Calculated properties

| Compound | Symmetry | Functional | Computed energy gap [eV] |
|---|---|---|---|
| monoclinic zirconium gallium silicide (Zr2GaSi) | P21/m | r2SCAN | 0.0 |